Computed values

CaSn2S3 (I4/mmm) by GGA-PBEsol → softest optical mode frequency at q = 0 (negative if unstable) 55.54 1/cm
Ca2Au6In (Fm-3m) by PET-MAD-S 1.6 (machine-learned potential) → softest optical mode frequency at q = 0 (negative if unstable) 33.24 1/cm
ZnTe (P6422), (11-20) plane strained biaxially by -3.6%, remaining dimensions unchanged by HSE (remark: doubtful) → CBM effective mass 0.10 m_0; vs experiment: unstrained ZnTe (F-43m): electron mass 0.12 m_e (weighted average over directions)
LaAsO4 (I41/amd) by MACE-MPA-0 (machine-learned potential) → GH 35.59 GPa, VRH-averaged elastic modulus E 96.39 GPa, stiffness matrix element C11 176.4 GPa, stiffness matrix element C12 41.31 GPa, stiffness matrix element C13 82.81 GPa, stiffness matrix element C33 264.1 GPa
BaCa2Zn2CdSn (R3m) by GGA-PBEsol → stiffness matrix element C33 33.84 GPa, stiffness matrix element C44 19.37 GPa, Poisson's ratio (Voigt–Reuss–Hill average) 0.264, isotropic aggregate VP 3.378 km/s, aggregate shear-wave velocity VS 1.912 km/s, ΘD (elastic) 208.5 K
Sr2PtI (P21/m) by PET-OMat-S (machine-learned potential) → E_form -1.2 eV atom⁻¹
HfPd2Se6 (C2/m), (010) plane strained biaxially by +2%, remaining dimensions unchanged by r2SCAN+rVV10 → mean nearest-neighbour (NN) spacing 2.539 angstrom, minimum first-shell coordination distance d_min of Pd 2.489 angstrom, first-shell Pd bond distance (max.) 2.579 angstrom
BaPbHgO2Cl2 (Cm), on the lattice of BaPbHgO2Br2 by GW (G0W0 from r2SCAN) → calculated Eg (direct) 4.484 eV